Simulation summary

Formula  Space group  Case  Functional  Remark  Result
amorphous SiO2 with 4.1 OH per nm², carrying the product of Ru(chd)(CO)3 → Ru(chd)(CO)2* + CO  -  reaction Ru(chd)(CO)2* + H2 → Ru(chd)(CO)2(H2) (which leaves the surface), 1.45 nm² cell, gas at 10 Pa  transition-state theory on optB88-vdW//r²SCAN+rVV10  not checked against measurements; a higher saddle may lie on the way; one patch of a glass that a learned potential made; the precursor's own reaction is doubtful; the slab has a lower form  Arrhenius activation energy E<sub>a</sub> with the adsorbed state as initial state, T = 250 °C 0.19 eV; log k (base 10, k in s⁻¹) for the surface reaction from the adsorbed state at 250 °C 9.8; log10(k<sub>rev</sub>/s⁻¹) at 250 °C 11.3; log10 of the reaction probability at 250 °C -3.5
ferroelectric Pca2_1 Hf<sub>0.5</sub>Zr<sub>0.5</sub>O<sub>2</sub>(111) film sandwiched between Ru(0001) electrodes under short-circuit conditions  -  6 cation planes thick, ordered alloy, hcp Ru strained to fit the film, abrupt single-domain model, polarization counted from cubic fluorite, polarized from bottom to top, with one O vacancy in the outermost layer at the bottom interface, one per 45 Å², neutral cell  PBEsol with a finer k-mesh on r²SCAN+rVV10 geometries  not checked against measurements  defect formation energy of the vacancy (chemical potential from O<sub>2</sub> at 0 K, no correction applied) 3.49 eV
Mo  Im-3m  Cr migration by the vacancy mechanism, path: the lowest for long-range travel, on Mo's site, paired with a vacancy of Mo  RPBE  a rival form or path lies close; the same calculation in PBEsol missed its lab check  lowest principal value of the elastic dipole difference, saddle point minus orientation-averaged ground state (positive = expansive) -3.8 eV; intermediate principal component of the activation elastic dipole, saddle point minus orientation-averaged ground state (positive if it expands the crystal) 2.4 eV; largest principal value of the saddle-point elastic dipole tensor relative to the orientationally averaged ground-state dipole tensor (positive for lattice expansion) 2.7 eV
unsupported (110) thin film of polar orthorhombic HfO<sub>2</sub> (space group Pmn21) with a thickness of 5 metal-atom layers  -  orientation given for a 3.4 × 5.1 × 3.8 Å bulk cell, each surface carrying 4 adsorbed H<sub>2</sub>O per 47 Å²  one-shot HSE06 on r²SCAN+rVV10 orbitals and geometries  not checked against measurements; sensitive to the arrangement of H; the k-mesh can miss a band edge  ionisation energy (mean of both faces) 6.67 eV; average electron affinity (EA) of the top and bottom surfaces 0.99 eV; calculated band-gap energy (counting any surface states) 5.67 eV
InGaZnO<sub>4</sub> in a low-density amorphous state at 5.24 g/cm³  -  O atom (bonded to 1 Ga and 3 Zn at 1.90 to 2.04 Å), non-defective cell, melt-quench realization 7  LAK on r²SCAN geometries  such values missed their lab check; a learned potential made the glass  ¹⁷O C_Q -1.21 MHz
bare C54-TiSi2(001)  -  Mo atom (bonded to 6 F, and to 2 Si of the surface) of intact adsorbed MoF6, coverage 0.64 per nm²  RPBE ΔSCF on r²SCAN+rVV10 geometries  its lab check passed, but had no case like this; the thin slab distorts; the surface is metastable, as it has a lower form; partly dissociated, with a bond stretched by over 18%; its calibration, in a metal, may not carry over; at best metastable, as a reacted form is lower; a bond of the surface opens; less sure for a transition metal in a compound  molybdenum 3d5/2 electron binding energy below the Fermi level after calibration against a single experimental peak 229.09 eV
surface reaction RhH(PF<sub>3</sub>)<sub>2</sub>(ads) + H(ads) → Rh(PF<sub>3</sub>)<sub>2</sub>(ads) + H<sub>2</sub>(ads) on Rh(111)  -  -  harmonic transition-state theory on rev-vdW-DF2  this method missed its lab check on barriers; a bond is so stretched that an adsorbate may be little more than its pieces; a ligand is bound by another atom than usual; the barrier may be far too high, as the path may not begin at the reactant's lowest pose; no saddle was found on the path  log10 of the site-normalized forward rate constant in s⁻¹ at unit coverages, 200 °C 5.4; log10 of the site-normalized forward rate constant in s⁻¹ at unit coverages, 300 °C 7.6; log10 of the site-normalized forward rate constant in s⁻¹ at unit coverages, 400 °C 9.2
tetragonal (P42/nmc) HfO2 with In on 3.12% of the cation sites and Ta on 3.12% of the cation sites  -  stress-free, one quasi-random Hf30InTaO64 cell  PBEsol  not checked against measurements; the tetragonal cell is distorted, and is tetragonal only on average; the atoms moved further after the cell was relaxed, which leaves some stress  shortest edge length of the pseudo-cubic unit cell 5.050 Å; intermediate axis length of the pseudocubic unit cell 5.052 Å; longest pseudocubic axis 5.180 Å
Rh(111)/RuAl(110) interface (fcc/CsCl structure)  -  stack given from the bottom up, 10/5 in-plane cell matching, maximum strain 2.5%, parallel close-packed rows  PBEsol + Landauer transport  the same calculation in r2SCAN missed its lab check on sharp joins of pure metals; an idealized interface  specific resistance 0.934 fΩ m²; 1 − T̄ for electrons incident from the lower Rh (T̄ = mean transmission probability) 70.2 %; average reflection probability of electrons arriving from the overlying RuAl 51.9 %; Landauer G/A 0.6542 ×10¹⁵ S/m²
Ar + Mo system (two neutral atoms in free space)  -  lowest-lying state found, measured from the free-atom dissociation limit  scalar-relativistic LDA  not checked against measurements  pair potential V(r) at r = 3.25 Å -0.058 eV; pair potential V(r) at r = 3.5 Å -0.060 eV
one Sc atom on free-standing pristine monolayer 1H-WSe2  -  where it lands, in a periodic sheet of 81 atoms  HSE06+rVV10 on r²SCAN+rVV10 geometries  -  highest occupied molecular orbital (HOMO) energy with respect to the vacuum on the atom's side of the sheet -3.79 eV; lowest unoccupied eigenvalue aligned to the electrostatic vacuum potential on the atom's side -3.28 eV
amorphous SiO2 with one OH group to six Si (modelled as Si36O75H6)  -  reaction Si-O + H2O → Si-OH + H-O of one molecule with one Si-O bond, at one 1.62 Å bond picked for a low product, with the attacked Si bonded to 4 O, and the leaving O to 2 Si at an angle of 152° to the bond  PBE0-D3(BJ) on r²SCAN+rVV10 geometries  the same calculation in r2SCAN+rVV10 missed its lab check on reaction energies; the glass is a bond-switching model  Δ<sub>r</sub>E relative to the infinitely separated molecule and glass, negative if exoergic -0.82 eV
am-Ga<sub>2</sub>O<sub>3</sub>  -  Ga atom (bonded to 5 O; 2.96 Å from the defect) at an O vacancy holding one H (charge +1; as H on metal; the missing O was bonded to 3 Ga; nearest metals Ga at 1.8 Å, Ga at 1.9 Å, Ga at 2.4 Å, Ga at 3.3 Å and Ga at 3.6 Å)  r²SCAN  such values missed their lab check; a learned potential made the glass  ⁷¹Ga quadrupolar coupling constant C_Q 13.3 MHz; η (EFG) 0.19
dissociative electron capture by gaseous HfF<sub>2</sub>(NH<sub>3</sub>) to give HfF(NH<sub>3</sub>)⁻ and atomic fluorine  -  -  CCSD(T)//ωB97X-D3(BJ)  not checked against measurements; the spin-orbit correction may lower a closed shell slightly too much; a ground state's spin is unsure  thermochemical threshold E<sub>th</sub>(0 K) 6.60 eV
bare RuAl (110) substrate  -  surface Al atom (bonded to 6 Ru and 3 Al, and to C of the adsorbate; level with the adsorbate-free surface's top heavy atom) beside reacted CF (split into C (on Al and Ru) and F (on Al and Ru)), coverage = 1.00/nm2  RPBE ΔSCF on r²SCAN+rVV10 geometries  its lab check passed, but had no case like this; its calibration, in a metal, may not carry over; other products may be lower  aluminum 2p3/2 electron binding energy below the Fermi level after calibration against a single experimental peak 72.22 eV
CaF2  Fm-3m  vacancy of F, charge +1, atom: Ca with 7 F at 2.25 to 2.31 Å, 2.5 Å from the defect  PBEsol ΔSCF on r²SCAN geometries  such values missed their lab check, which had only other elements  Ca 2p binding energy shift with respect to the pristine bulk 0.42 eV
alpha-Al<sub>2</sub>O<sub>3</sub>  R-3c  substitutional C impurity at the O site adjacent to a substitutional N impurity at the O site (C<sub>O</sub>–N<sub>O</sub>), charge +2, spin 1/2, about C1 symmetry, nucleus: Al with 5 O at 1.84 to 1.99 Å and 1 C at 2.15 Å, 2.15 Å from the atom with the most spin  DD-PBE0 on HSE06 geometries  -  e²qQ/h of ²⁷Al 4.97 MHz; atomic spin population (Voronoi partitioning) 0.032 electrons
NO adlayer on Al-terminated Al<sub>3</sub>Ta(110)  -  periodic surface cell of 1.4 square nanometres  optB88-vdW//rev-vdW-DF2  not checked against measurements; the surface itself rearranges; at best metastable in rev-vdW-DF2  average adsorption energy per adsorbate at a coverage of 5.7 nm⁻² (negative if bound) -2.58 eV
KCu2Se2  I4/mmm  r2SCAN structure  r²SCAN  -  product of bulk resistivity and electron mean free path for current along a, with constant mean free path 17.6 ×10⁻¹⁶ Ω m²; product of bulk resistivity and electron mean free path for current along c, with constant mean free path 94.2 ×10⁻¹⁶ Ω m²; ρλ (constant λ, from direction-averaged σ) 24.1 ×10⁻¹⁶ Ω m²
a free-standing (111) film of 5 cation layers cut from polar orthorhombic (Pca21) ZrO2  -  polar axis c, with 3 NH3 taken up on each face per 46 Å² cell  r²SCAN+rVV10  not checked against measurements  polymorph energy of the bulk from which the slab was cut, measured from the monoclinic (P21/c) bulk 34.8 meV per cation
first intermediate in the aqueous cleavage of the W-O bond of WO2(OH)-OWO2OH (a cluster model of WO3) by HO2⁻ (keeping its O-O bond)  -  3 further explicit waters, etchant at 1 mol/L, a path on which the metal first binds the new group; at this point: with the bond whole and a new group other than water on the metal  B3LYP-D4/C-PCM  -  W–O distance to the leaving group 1.941 Å
the third transition state in the aqueous cleavage of the In-O bond of In(OH)2(H2O)-OSn(OH)3 (a cluster model of an oxide of In, Ga, Zn or Sn, such as IGZO or ITO) by H2O2 (keeping its O-O bond)  -  3 further explicit waters, etchant at 1 mol/L, a path on which the metal first binds the new group; at this point: In-O breaks  ωB97M-V/SMD//B3LYP-D4  -  Wiberg bond index of the In–O bond to the leaving group 0.09; IAO charge on the central In atom 1.59 e; IAO partial charge of the leaving oxygen atom -0.89 e
Si(100)-(2×1) surface with every surface dimer terminated by one Cl per atom  -  etch step Cl2(g) → Cl (held as an anion, near the surface but with no covalent bond to it) + Cl (on the site's own Si and its neighbour Ge), with the surface's Si-Ge (the named bond) parted (the first reaction of Cl2 near the Si-Ge dimer bond of (*Ge)2(*GeCl)SiCl; Ge in place of three of the site's Si neighbours), in-plane supercell area: 1.18 nm2  transition-state theory on r²SCAN+rVV10  this method missed its lab check on barriers; another bond may react more easily  log10 of the reaction rate per free site (s⁻¹) from the gas at 1 Torr and 25 °C -4.9; log10 of the reaction rate per free site (s⁻¹) from the gas at 1 Torr and 250 °C -1.7; log10 of the reaction rate per free site (s⁻¹) from the gas at 1 Torr and 600 °C 0.1; log10 k (k in s⁻¹) at 25 °C, starting from the adsorbed state 1.8; log10 k (k in s⁻¹) at 250 °C, starting from the adsorbed state 6.1
splitting of Ni(PF<sub>3</sub>)<sub>4</sub>* into Ni(PF<sub>3</sub>)<sub>3</sub>* and PF<sub>3</sub>* on the NiSi<sub>2</sub>(111) surface with silicon as the outermost layer  -  -  RPBE//rev-vdW-DF2  only an estimate, as no saddle converged  E<sub>TS</sub> relative to the gas-phase reactant 1.94 eV